## rock salt Al0.75Sc0.25N with As on 2.08% of the anion sites, unstressed, disorder represented by a single Al36Sc12N47As quasirandom cell
r²SCAN+rVV10 results
effective coordination number around As: 5.8
average bond length of As: 2.317 Å